Simulation summary

1. cubic PdCu3(110)/γ-AgI(110) contact: r²SCAN+rVV10 with HSE06 band edges (remark: this method failed a lab check: a barrier's change between two metals on one substrate) electron barrier height 2.21 eV, hole barrier height 0.0657 eV
2. monoclinic ZnV2O6(10-1)/tetragonal ScVO4(101) stack: r²SCAN+rVV10 ideal work of separation (W_sep) 0.807 J m⁻², shortest interatomic distance across the interface 2.06 Å, interface dipole 0.998 eV
3. BiGaGe7O18 in P-421m, No. 113: r2SCAN meta-GGA V/N 9.8 Å³/atom
4. β-Mo2N(001)/cubic BaSnO3(100) stack: r²SCAN+rVV10 shortest interatomic distance across the interface 2.17 Å, interface dipole 0.0482 eV
5. Fm-3m MgO(100) on P4/nmm NaMgAs(001), fit 2: r²SCAN+rVV10 with HSE06 band edges valence band offset of the film with respect to the substrate -3.37 eV, conduction band offset of the film with respect to the substrate 1.57 eV
6. fcc Al(110)/orthorhombic MgGeN2(010) stack, fit 2: r²SCAN+rVV10 (remark: this method failed a lab check: work of separation) ideal work of separation (W_sep) 2.04 J m⁻²
7. orthorhombic LaInO3(001)/hexagonal CaTa4O11(10-12) stack: r²SCAN+rVV10 ideal work of separation (W_sep) 1.92 J m⁻², shortest interatomic distance across the interface 1.98 Å, interface dipole -1.04 eV
8. SbTa/amorphous ZrO2 interface: r2SCAN meta-GGA (remark: a learned potential made the glass; this method failed a lab check: effective work function on HfO₂) EWF 4.50 eV